Task: estimate the PBEsol result for Ti2Ta2Ru2Co3Ni3 (R3m) ((1+1) SL).
Answer: E_form -0.27 eV atom⁻¹

Q: What does HSE06 give for Zr2Pd4ZnGa (P-3m1) ((1+1) SL)?
A: The theoretical electronic band gap is 0.00 eV.

Task: estimate the PBEsol result for Rb2Al2AsP (P2/m) ((1+1) SL).
Answer: E_form -0.44 eV atom⁻¹

Task: estimate the HSE06 result for ordered Ta0.5Nb0.5N (Pbcm) ((2+2) SL).
Answer: atomic volume 10.5 Å³ per atom

Q: What does WC give for PdPtSe4 (Pca21) (2 + 2 superlattice)?
A: The theoretical electronic band gap is 0.00 eV.

Task: estimate the PET-OMat-S (machine-learned potential) result for CoCuF4 (Cmmm) (1 + 1 superlattice).
Answer: highest zone-center phonon frequency of the computed cell 452.8 cm^-1

Task: estimate the r²SCAN result for Sr4CuAuBi2 (P4/nmm) ((2+2) SL).
Answer: harmonic mean of the directional hole effective masses 0.123 m_0

Task: estimate the r2SCAN+rVV10 result for a sheet of Te2As2S (two layers, turned 180°, Te over S).
Answer: ionisation energy 4.91 eV

Task: estimate the PBEsol result for Sn3Te (P4/mmm).
Answer: atomic volume 29.2 Å³ per atom

Q: What does LDA give for LaZrCo2Ge2 (P-3m1)?
A: The theoretical electronic band gap is 0.00 eV.

Q: What does PET-OMat-S (machine-learned potential) give for Ir3Ge2 (P-3m1)?
A: The atomic volume is 15.7 Å³ per atom.

Q: What does revTPSS give for ordered Mo0.5W0.5Pt2 (Pmmm) ((1+1) SL)?
A: The electronic density of states near the Fermi level (within about 0.4 eV) is 0.559 states/eV per atom.